First-principles data

PBEsol predicts that HfO2: monoclinic HfO2 with 2 Ta added, and 2 Hf and 1 O removed, in charge state +2, structure e92844 has a net change in energy since the start of -0.30 eV.
r2SCAN+rVV10 gives ThN<sub>2</sub>H<sub>2</sub> [Pnma, #62] a net magnetization of 0.00 μ_B/atom.
r2SCAN+rVV10 gives the (0001) AuPbSn surface [P6<sub>3</sub>mc, #186] an E<sub>surf</sub> of 0.37 J m-2.
PET-MAD, on a structure that it relaxed and DFT didn't predicts that the (210) HfP<sub>2</sub> surface [Pnma, #62] has an E<sub>ads</sub>(H) (MLIP relaxation and energy) of -0.08 eV.
DFT (r2SCAN) gives Mg<sub>2</sub>ScSbO<sub>6</sub> [R3, #146] a ρ of 4.68 g/cm3, a decomposition energy (negative if stable) of 16 meV per atom and an E<sub>coh</sub> of 5.44 eV per atom.
r2SCAN+rVV10 gives CaPt<sub>2</sub>Ge<sub>2</sub> [P4/nmm, #129] a ρ of 10.32 g/cm3, a decomposition energy (negative if stable) of -43 meV per atom, an E<sub>coh</sub> of 5.34 eV per atom and a DOS at the Fermi level of 0.42 per eV per atom.
hybrid DFT (HSE06) gives GaTi<sub>4</sub>VO<sub>12</sub> [Cmm2, #35] a theoretical bandgap energy of 2.56 eV.
DFT (r2SCAN) gives Si: silicon with 3 N added, in charge state −1, structure e32ec5 a net change in energy since the start of -5.48 eV.
r2SCAN+rVV10 predicts that La<sub>3</sub>SbAs<sub>2</sub> [P-3m1, #164] has a ρ of 6.12 g/cm3, a decomposition energy (negative if stable) of 14 meV per atom, an E<sub>coh</sub> of 5.32 eV per atom and a DOS at the Fermi level of 0.06 per eV per atom.
hybrid DFT (HSE06) predicts that Ba<sub>2</sub>CuO<sub>2</sub>Br [R-3m, #166] has a theoretical minimum direct band gap of 3.82 eV.
DFT (r2SCAN) predicts that half-Heusler YPdBi [F-43m] has a net magnetization of 0.00 μ_B/atom.
PBEsol gives MoS2: monolayer MoS2 with 1 Cl and 1 H added, and 1 S removed, structure 0c5a34 a net change in energy since the start of -0.29 eV.
DFT (r2SCAN) gives the (100) SnMoO<sub>5</sub> surface [P-1, #2] an E<sub>vac</sub> − E<sub>VBM</sub> (semilocal DFT) of 8.21 eV and a CBM depth below vacuum (semi-local functional) of 5.62 eV.
r2SCAN+rVV10 gives the (010) ZnSnS<sub>3</sub> surface [Cmc2<sub>1</sub>, #36] an E<sub>surf</sub> of 0.16 J m-2.
r2SCAN+rVV10 gives CsC<sub>2</sub> [P6<sub>3</sub>/mmc, #194] (no spin) a formation energy per atom of -0.01 eV per atom.
PET-OMat, on slabs that it relaxed and DFT didn't gives UOTe [P4/nmm] (face: (0 0 1)) an area-weighted surface energy ⟨γ⟩ from the Wulff construction (MLIP-relaxed slabs, no DFT relaxation) of 0.12 J m-2, an A<sub>hkl</sub>/A<sub>total</sub> of the dominant {hkl} form in the Wulff construction (MLIP-only slab relaxation) of 89 %, a flatness of the equilibrium crystal shape from slabs relaxed only with a machine-learned interatomic potential of 15.21, an equilibrium morphology elongation from slabs optimized solely with a machine-learned force field of 1, a sphericity of the equilibrium crystal shape (MLIP-only slab relaxation) of 0.35 and a fraction of the equilibrium crystal shape covered by {001} facets, from slabs relaxed only with a machine-learned potential of 89 %.